DFT results

| formula | space group | case | theory | result |
|---|---|---|---|---|
| PdAl2 | Fm-3m | - | DFT (r2SCAN) | crystallographic density D_x 5.19 g/cm^3; signed distance to the hull of all other phases (positive above) 38 meV/atom; cohesive energy of the solid 4.40 eV/atom; N(E_F) 0.37 per eV per atom |
| MgN2Zr | I4_1/amd | element: Mg | r2SCAN, initial state alone | mean initial-state Mg 2p3/2 core-level binding energy 47.45 eV; span of 2p3/2 core-level energies over all magnesium sites without final-state effects 0.00 eV |
| Ba2BrInO3 | P4/nmm | - | hybrid DFT (HSE06) | calculated VBM–CBM gap 3.3 eV |
| Hf2Ti3Ge3 | P63/mcm | - | DFT (r2SCAN) | net magnetization 0.0 μB per atom |
| Ga3O6V | Ia-3 | - | r2SCAN+U | max. atomic moment 1.55 μB; magnetisation μ_0M 0.00 T; energy gain of the FM state over the most stable alternative spin configuration -4 meV per magnetic atom |
| inverse spinel Mn2NiO4 | Imma | - | DFT (r2SCAN) | shear modulus μ 57 GPa; elastic modulus 154 GPa |
| Ga4Nb11 | P2/m | - | DFT (r2SCAN) | net magnetization 0.0 μB per atom |
| GeHgSe | Imm2 | - | r2SCAN+rVV10 | net magnetization 0.0 μB per atom |
| δ-LiO5V2 | - | - | DFT (r2SCAN) | formation energy from the elements -2.6 eV/atom |
| Bi2LaMg2 | P-3m1 | - | r2SCAN+rVV10 | formation energy from the elements -0.6 eV/atom |
| AsNa16Rb8Sb7Se32 | I-42m | - | HSEsol | mean atomic volume 31 Å³/atom |
| SrPt3ZnB | P6/mmm | - | DFT (r2SCAN) | formation energy from the elements -0.8 eV/atom |